DFT results

Crystal; Symmetry; System; Method; Remark; Result
BeZnTe₂; No. 115; under uniaxial strain of -1.6% in the [110] direction; TASK; -; calculated direct gap Eg,dir 3.224 eV
AgAlSiS4; I-4; -; SCAN; -; ΔHf -0.86 eV per atom
Ba₄MgAl; No. 123; -; GGA-PBEsol; without LO-TO splitting; highest optical phonon frequency at Γ 169 cm^-1
W3ZrTi2N6; P4/mmm; on the lattice of Hf3ZrTi2N6; r²SCAN; -; density of states within about 0.4 eV of the Fermi energy 0.570 states/eV per atom